Computed values

crystal; symmetry; case; theory; remark; result
F interstitial in an Ru(0001)/amorphous Al2O3/Ru(0001) stack; -; distance 8.2 Å to the electrode's outermost atomic plane, interface 1, in the a-Al2O3 layer, 10.5×10¹³ cm⁻²; r²SCAN; "one site in one model; includes a wider rearrangement of the stack; a lone defect's would differ; only one void was searched; not checked against measurements"; formation energy at the electrode's Fermi level (against F2 molecules) -4.62 eV
InGaZnO4; P2/m; tin-vacancy pair (Sn_Ga–v_Ga), cation-ordered structure, total magnetic moment 1 μB for q = +1 and 2 μB for q = 0, metastable configuration at q = +1; DD-r2SCAN; "may be a broken-symmetry spin state; one charge is never the lowest (negative U); the spin is unsure; the carrier's state changes on the way, so the curve is extrapolated; from an extrapolated curve; such barriers missed their lab check, and real ones can be far lower"; classical capture barrier from the configuration-coordinate curves (electron capture at charge +1) 0.53 eV
In-Ga-Zn oxide (amorphous, 1:3:2 metal atomic ratio); -; "Ga atom (bonded to 4 O; to 5 O without the defect; 2.31 Å from the defect) at an O vacancy holding one H (charge +1; as H on metal; the missing O was bonded to 2 Ga and 2 Zn; nearest metals Zn at 1.7 Å, Ga at 1.9 Å, Ga at 2.3 Å, Zn at 2.4 Å and Ga at 3.4 Å)"; r²SCAN; "not checked against measurements; a learned potential made the glass; without the cell's charged background, about 0.2 eV higher per unit of positive charge; with the core hole its sign may differ"; "initial-state Ga 1s binding-energy shift (relative to its element's mean in the defect-free film) 0.25 eV; initial-state Ga 1s binding-energy shift (relative to the same atom without the defect) 0.24 eV"
ZrSiO4; I41/amd; La on Zr's site next to a vacancy of O, charge +2, spin 1/2, about C1 symmetry, nucleus: O with 1 Si at 1.64 Å and 2 Zr at 2.13 to 2.28 Å, 2.7 Å from the atom with the most spin; HSE06; the defect's images may have set the spin's place; net p spin on the atom (in its PAW sphere) 0.011 electrons
pseudomorphic Al0.25Ga0.75N on GaN(0001); -; "N atom (bonded to 4 Ga at 1.93 to 1.97 Å; 3.2 Å from the defect's centre; 6.1 Å into the GaN from the interface at the N face (000-1) of GaN) at an N vacancy (charge +1; 6.2 Å into the GaN from the interface at the N face (000-1) of GaN) in a stack"; HSE06; "one small model of the interface; the alloy is an ordered stand-in"; intrinsic-atomic-orbital (IAO) charge of N (ground state) -0.84 e
perovskite SrZrO3 supercell of 8 formula units with 1 Zr replaced by Ca and 1 O removed; -; zero-stress geometry in P1, lowest-energy atomic arrangement found, axes chosen so that a_pc ≤ b_pc ≤ c_pc; PBEsol; "not checked against measurements; the cell is polar, so this may be a frozen ferroelectric's response; includes local shifts around the defects"; ionic polarization from formal charges 4.7 μC/cm²
reaction Hf(cyclo[C(CH2)CHCHCHCH])* → Hf* + cyclo[C(CH2)CHCHCHCH]* on Hf/N-terminated HfN(100); -; -; r2SCAN+rVV10//rev-vdW-DF2; this method puts whole depositions too far uphill; reaction energy (each species adsorbed separately) 1.00 eV
N-covered Al(100) at a coverage of 18.9 N atoms/nm², starting from the clean surface; -; reaction NH3(g) → N(surface) + 3/2 H2(g), surface unit cell of 1.27 nm²; rev-vdW-DF2//r2SCAN+rVV10; "r2SCAN+rVV10 missed its lab check; a rebuilt layer, which a real surface needn't reach"; mean reaction energy (from zero up to this coverage) -1.47 eV
amorphous SiOₓ (x = 1.75) containing one interstitial Ni atom; -; net charge 0, mean of per-cell minimum-energy sites; HSE06 on r2SCAN geometries; "not checked against measurements; the glass is a bond-switching model"; solution energy (against a free Ni atom) -1.39 eV
indium zinc oxide (amorphous, 1 In per 2 Zn); -; "O atom (bonded to 1 In and 3 Zn; 2.41 Å from the defect) at an O vacancy holding two H (charge 0; as two H on metals; the missing O was bonded to 1 In and 3 Zn; nearest metals Zn at 1.8 Å, In at 1.8 Å, Zn at 2.2 Å, Zn at 2.7 Å and In at 3.2 Å)"; r²SCAN; "not checked against measurements; a learned potential made the glass; with the core hole its sign may differ"; "initial-state O 1s binding-energy shift (relative to its element's mean in the defect-free film) 0.22 eV; initial-state O 1s binding-energy shift (relative to the same atom without the defect) 0.26 eV"
AlN; -; zinc-zinc pair (Zn_Al–Zn_Al), charge -1, spin 1/2, about Cs symmetry, nucleus: N with 3 Al at 1.85 to 1.87 Å and 1 Zn at 2.04 Å, 3.12 Å from the atom with the most spin; HSE06; -; "isotropic ¹⁴N hyperfine coupling a 8.20 MHz; axial ¹⁴N hyperfine coupling b (A∥ = a + 2b) 6.30 MHz; quadrupole coupling eQVzz/h of ¹⁴N 1.36 MHz; field-gradient asymmetry η 0.00; net spin on the atom (in its Voronoi cell) 0.120 electrons; net s spin on the atom (in its PAW sphere) 0.005 electrons"
zinc-blende ZnS(110) with 1 ML of H2S (one per surface Zn), one-third dissociated into SH and H; -; "band of the Zn-S stretch of SH bonded to Hf and Zn (mixed with the antisymmetric Hf-Cl stretch of Cl bonded to Hf; 2 modes per cell) at the reacting site after the step S-H* + HfCl4 → S-HfCl3* + HCl, 1.2 nm² supercell"; rev-vdW-DF2; "not checked against measurements; the product may have lower forms"; infrared intensity (per cell, field normal to the surface) 27 km/mol